First-principles data

RPA@PBEsol gives TaVSiC3 [P3m1] (remark: doubtful: it includes the strain energy of another functional's geometry) a ΔE_f of 0.1 eV atom⁻¹.
PET-OMat-S+D3(BJ) (machine-learned potential) gives SnHf2S2Se4 [C2] a lowest zone-centre optic mode frequency (negative when imaginary) of 40.75 1/cm.